When PbBiPuO6 [P-31c] is calculated with r2SCAN+U, the net magnetic moment μ is 0.00 Bohr magnetons per atom.
We ran r2SCAN+rVV10 on SmPoCl [P4/nmm] and found that its minimum samarium–chlorine bond distance d_min is 2.94 Å and its minimum samarium–polonium bond distance d_min is 3.32 Å.
We ran r2SCAN+rVV10 on lanthanum fluoroselenide (LaSeF) [Pnma] and found that its 2p-projected electron count per F site in the occupied bands is 5.5 and its mean energy of the filled fluorine 2p states measured from the valence band edge is -5.00 eV.
When gadolinium-155 Mössbauer spectra of RbGdCuTe3 [Cmcm] is calculated with r2SCAN+rVV10, the isomer shift δ at the Gd site referred to a source embedded in SmPd3 is 0.51 mm/s, the gadolinium nuclear quadrupole coupling e²Qq is -1.34 mm/s, the V_zz at the Gd nucleus is -3.04 ×10²¹ V/m² and the η_Q(Gd) is 0.42.
We ran r2SCAN+rVV10 on La5P4Te [Immm] and found that its ρλ along the worst axis is 56.4 ×10⁻¹⁶ Ω m².
When Hf2MnFe3 [R-3m] is calculated with r2SCAN (remark: metallic, and in good metals electrons carry most of the heat), the ratio of bulk modulus to shear modulus is 1.63, the longitudinal acoustic velocity is 4.97 km/s, the transverse acoustic velocity is 2.89 km/s, the average sound velocity is 3.20 km/s, the Debye temperature is 390 K and the κ_ph,min is 1.0 W/mK.
We ran r2SCAN+rVV10 on C5H6Cl2GaN [P-1] and found that its E above hull is 180 meV atom⁻¹, its cohesion energy is 4.50 eV/atom and its density is 1.94 g/cc.
When PaUO4 [P4/mmm] is calculated with r2SCAN+U, the on-site magnetic moment m_Pa is 0.37 μB and the on-site magnetic moment m_U is 2.16 μB.
When ThCr2Si2-type PrCo2Si2 is calculated with r2SCAN, the bulk modulus B_0 is 123 GPa.
We ran r2SCAN on Y4Au3Sn [Pmm2] and found that its real relative permittivity (n² − k²) at 633 nm is -3.0 and its ε_2 at 633 nm is 12.
When MnFe2Rh3 [P4/mmm] is calculated with r2SCAN, the on-site magnetic moment m_Mn is 3.99 μB and the on-site magnetic moment m_Fe is 3.49 μB.
When ThPt2 [I4/mmm] is calculated with r2SCAN, the V_zz at the Th nucleus is -13.9 ×10²¹ V/m², the η_Q(Th) is 0.00, the absolute value of eQV_zz/h at the thorium nucleus is 1049 MHz and the highest Th NQR frequency is 315 MHz.